Task: estimate the B2GP-PLYP-D3(BJ)//ωB97X-D3(BJ) result for InF3⁻ formation through loss of neutral C2H4 in DEA to gaseous InF3(C2H4) (remark: not checked against measurements).
Answer: thermochemical threshold energy at 0 K -1.71 eV